DFT results

HfSi2 [Cmcm], free-standing [001] NW (diameter 0.92 nm), 15 atoms per repeat, as Hf5Si10 by r2SCAN → share of the bulk's bonds lost in the ideal cut (bonds of up to 3.23 Å) 28 %, share of undercoordinated atoms in the ideal cut 73 %
TaN [Fm-3m], free-standing [100] NW (diameter 0.43 nm), 6 atoms per repeat, as Ta3N3 by r2SCAN → share of the bulk's bonds lost in the ideal cut (bonds of up to 2.64 Å) 44 %, share of undercoordinated atoms in the ideal cut 100 %
PtSi [Pnma], free-standing [100] NW (diameter 0.98 nm), 28 atoms per repeat, as Pt14Si14 by r2SCAN → share of the bulk's bonds lost in the ideal cut (bonds of up to 2.9 Å) 21 %, share of undercoordinated atoms in the ideal cut 71 %
Ru2Al3 [I4/mmm], free-standing [110] NW (diameter 0.63 nm), 10 atoms per repeat, as Al6Ru4 by r2SCAN → share of the bulk's bonds lost in the ideal cut (bonds of up to 3.18 Å) 43 %, share of undercoordinated atoms in the ideal cut 100 %